Calculations on Sr2ZnAg4Ga3 (P-4m2) with PET-OMAD-S (machine-learned potential) yield a modulus of rigidity (Hill average) of 18.71 GPa, an E$_{VRH}$ of 50.94 GPa, a second-order elastic constant C$_{11}$ of 86.76 GPa, a second-order elastic constant C$_{12}$ of 34.95 GPa, a second-order elastic constant C$_{13}$ of 57.09 GPa and a second-order elastic constant C$_{33}$ of 85.22 GPa. With PET-OMat-S (machine-learned potential), we obtain for the Fe-Co-Ni compound Fe$_5$Co$_2$Ni (I4/mmm) a modulus of rigidity (Hill average) of 71.38 GPa, an E$_{VRH}$ of 187.8 GPa, a second-order elastic constant C$_{11}$ of 212.0 GPa, a second-order elastic constant C$_{12}$ of 146.8 GPa, a second-order elastic constant C$_{13}$ of 147.5 GPa and a second-order elastic constant C$_{33}$ of 217.4 GPa. With PET-OMat-S (machine-learned potential), we obtain for the Rh-Ni-Au compound RhNi$_6$Au (P4/mmm) a modulus of rigidity (Hill average) of 80.17 GPa, an E$_{VRH}$ of 210.9 GPa, a second-order elastic constant C$_{11}$ of 259.9 GPa, a second-order elastic constant C$_{12}$ of 157.0 GPa, a second-order elastic constant C$_{13}$ of 156.0 GPa and a second-order elastic constant C$_{33}$ of 255.5 GPa. With MACE-MPA-0 (machine-learned potential), we obtain for the potassium iridium selenide KIrSe$_2$ (R$\bar{3}$m) (on the lattice of KIrS2) a modulus of rigidity (Hill average) of 34.97 GPa, an E$_{VRH}$ of 94.04 GPa, a second-order elastic constant C$_{11}$ of 185.0 GPa, a second-order elastic constant C$_{12}$ of 90.55 GPa, a second-order elastic constant C$_{13}$ of 76.09 GPa and a second-order elastic constant C$_{33}$ of 103.9 GPa. Calculations on LuCu2As2 (P-3m1) with MACE-MPA-0 (machine-learned potential) yield a modulus of rigidity (Hill average) of 34.15 GPa, an E$_{VRH}$ of 91.85 GPa, a second-order elastic constant C$_{11}$ of 157.1 GPa, a second-order elastic constant C$_{12}$ of 63.86 GPa, a second-order elastic constant C$_{13}$ of 68.67 GPa and a second-order elastic constant C$_{33}$ of 173.4 GPa. With WC, we obtain for the copper thallium sulfide CuTlS$_2$ (P$\bar{4}$m2) a modulus of rigidity (Hill average) of 20.32 GPa, an E$_{VRH}$ of 55.10 GPa, a second-order elastic constant C$_{11}$ of 100.7 GPa, a second-order elastic constant C$_{12}$ of 36.68 GPa, a second-order elastic constant C$_{13}$ of 55.13 GPa and a second-order elastic constant C$_{33}$ of 78.15 GPa. Calculations on Pt5AuP (P4/mmm) with PET-OMat-S (machine-learned potential) yield a modulus of rigidity (Hill average) of 40.38 GPa, an E$_{VRH}$ of 113.7 GPa, a second-order elastic constant C$_{11}$ of 250.1 GPa, a second-order elastic constant C$_{12}$ of 221.7 GPa, a second-order elastic constant C$_{13}$ of 160.1 GPa and a second-order elastic constant C$_{33}$ of 265.2 GPa. With MACE-MPA-0 (machine-learned potential), we obtain for Ag2PtCu4Al3 (P3m1) a modulus of rigidity (Hill average) of 10.37 GPa, an E$_{VRH}$ of 30.03 GPa, a second-order elastic constant C$_{11}$ of 128.5 GPa, a second-order elastic constant C$_{12}$ of 97.78 GPa, a second-order elastic constant C$_{13}$ of 62.86 GPa and a second-order elastic constant C$_{33}$ of 168.0 GPa. Calculations on Ba$_5$As$_2$OTe (P4/mmm) (on the lattice of Ba5Sb2OTe) with GGA-PBEsol yield a modulus of rigidity (Hill average) of 18.68 GPa, an E$_{VRH}$ of 45.86 GPa, a second-order elastic constant C$_{11}$ of 64.28 GPa, a second-order elastic constant C$_{12}$ of 11.92 GPa and a second-order elastic constant C$_{13}$ of 13.59 GPa. Calculations on the Al-Ti-Mo compound AlTi$_4$Mo$_5$ (P4/mmm) with PET-OMAD-S (machine-learned potential) yield a modulus of rigidity (Hill average) of 26.31 GPa, an E$_{VRH}$ of 74.88 GPa, a second-order elastic constant C$_{11}$ of 203.8 GPa, a second-order elastic constant C$_{12}$ of 133.4 GPa, a second-order elastic constant C$_{13}$ of 138.6 GPa and a second-order elastic constant C$_{33}$ of 238.9 GPa. Calculations on the silver bismuth telluride AgBiTe (C2/c) with r²SCAN yield a modulus of rigidity (Hill average) of 14.09 GPa, an E$_{VRH}$ of 35.29 GPa, a VRH Poisson's ratio of 0.253, a longitudinal acoustic velocity (polycrystalline average) of 2.294 km/s and an aggregate shear-wave velocity V$_S$ of 1.320 km/s. With PET-OMat-S (machine-learned potential), we obtain for Pd$_4$Zr$_2$HfGe$_2$Si$_2$ (Immm) a modulus of rigidity (Hill average) of 71.20 GPa, an E$_{VRH}$ of 185.2 GPa, a VRH Poisson's ratio of 0.300, a longitudinal acoustic velocity (polycrystalline average) of 5.291 km/s, an aggregate shear-wave velocity V$_S$ of 2.826 km/s and a Θ$_D$ (elastic) of 367.5 K. With MACE-MPA-0 (machine-learned potential), we obtain for the Y-Ni-In compound YNi$_2$In (P6$_3$/mmc) a modulus of rigidity (Hill average) of 34.95 GPa, an E$_{VRH}$ of 90.74 GPa, a second-order elastic constant C$_{11}$ of 137.3 GPa, a second-order elastic constant C$_{12}$ of 75.72 GPa, a second-order elastic constant C$_{13}$ of 45.08 GPa and a second-order elastic constant C$_{33}$ of 93.47 GPa. Calculations on Ga$_4$NPAs$_2$ (P$\bar{4}$m2) with r²SCAN yield a modulus of rigidity (Hill average) of 56.67 GPa, an E$_{VRH}$ of 141.3 GPa, a second-order elastic constant C$_{11}$ of 181.0 GPa, a second-order elastic constant C$_{12}$ of 36.15 GPa and a second-order elastic constant C$_{13}$ of 65.73 GPa. Calculations on the Rh-Ag-Cu compound Rh$_3$AgCu$_4$ (Cm) with SevenNet-0 (machine-learned potential) yield a modulus of rigidity (Hill average) of 38.73 GPa, an E$_{VRH}$ of 107.4 GPa, a VRH Poisson's ratio of 0.386, a longitudinal acoustic velocity (polycrystalline average) of 4.526 km/s, an aggregate shear-wave velocity V$_S$ of 1.949 km/s and a Θ$_D$ (elastic) of 274.3 K. Calculations on TiFeBiSrO$_6$ (R3) with PET-OMat-S (machine-learned potential) (remark: not the ground state) yield a modulus of rigidity (Hill average) of 55.68 GPa, an E$_{VRH}$ of 142.0 GPa, a second-order elastic constant C$_{11}$ of 228.7 GPa, a second-order elastic constant C$_{12}$ of 98.42 GPa, a second-order elastic constant C$_{13}$ of 44.01 GPa and a second-order elastic constant C$_{33}$ of 153.4 GPa.